DFT results

compound, space group, case, method, remark, result
(010) Mo3GeSi5 surface, Imm2, d_slab = 14.4 Å, r2SCAN, -, electronic DOS in a window of about ±0.2 eV centered on the Fermi energy 0.404 states/eV per atom
WMo2Al, Fm-3m, "neutral Al vacancy, 32-atom cell", r2SCAN, -, mean radial displacement of the defect's first coordination shell (positive outward) -0.187 Å; maximum host-atom displacement Δr_max 0.187 Å
Hf2ZrSiC4, P3m1, "Al on the Si site, on 1 of 4 sublattice sites", r²SCAN+D3(BJ)-ATM, "doubtful: the moment doesn't fit the electron count, so bands are partly filled on this k-mesh", calculated widest DOS gap near the Fermi level EF 1.329 eV; calculated electronic gap between occupied and empty levels 0.000 eV
(110) TaPd surface, P4/mmm, d_slab = 9.8 Å, r²SCAN-L, doubtful: it includes the strain energy of another functional's geometry, surface formation energy 2.32 J/m²
(0001) Au2Sb surface, P6_3/mmc, d_slab = 12.8 Å, HSE06, -, calculated bandgap energy 0.00 eV
(001) LaIn3Bi2 surface, C2/c, d_slab = 13.8 Å, r²SCAN+SOC, -, calculated bandgap energy 0.00 eV
(11-20) Hf4SbAs2P surface, P-6m2, d_slab = 5.6 Å, PBEsol, -, electron work function 4.19 eV
ordered Ga0.4Al0.6N, R3m, "neutral N monovacancy (site 1 of 5), cell size N_atoms = 40", PBEsol, doubtful, total spin moment ms of the cell 0.125 μB; largest local magnetic moment (spin contribution) 0.008 μB
ZrTiNbN3, I4mm, "(110) surface, 4.4 Å film", PBEsol, -, electronic DOS in a window of about ±0.2 eV centered on the Fermi energy 0.545 states/eV per atom
Sn2Se3, P-3m1, "nanosheet, layer count 1", optB88-vdW, -, ΔEf -0.29 eV/atom
MgLaScIn, F-43m, "neutral Sc-on-La antisite defect, cell size N_atoms = 32", HSE12, -, electronic DOS in a window of about ±0.4 eV centered on the Fermi energy 0.531 states/eV per atom
TaMoRhCo, Fmmm, -, HSE06, -, electronic DOS in a window of about ±0.4 eV centered on the Fermi energy 0.623 states/eV per atom; arithmetic mean of the Voigt and Reuss shear moduli 94.19 GPa; Hill-averaged Young's modulus 253.2 GPa; highest Gamma-point phonon wavenumber of the calculated cell 268.8 cm⁻¹; ν_VRH 0.344; longitudinal sound speed in the polycrystalline material 5.524 km/s
(001) WMo2O6 surface, P4_2/mnm, d_slab = 8.1 Å, HSE06, -, calculated bandgap energy 0.00 eV
Mg2LaNi9, R-3m, "neutral Ni monovacancy (site 1 of 3), cell size N_atoms = 36", r2SCAN, -, mean radial displacement of the defect's first coordination shell (positive outward) -0.029 Å; maximum host-atom displacement Δr_max 0.056 Å
(11-20) ordered AlAs0.25Sb0.75 surface, P3m1, d_slab = 6.4 Å, LDA, doubtful: it includes the strain energy of another functional's geometry, surface formation energy 0.70 J/m²
TaNb3As4Se4, C2, -, r2SCAN, -, electronic DOS in a window of about ±0.4 eV centered on the Fermi energy 0.539 states/eV per atom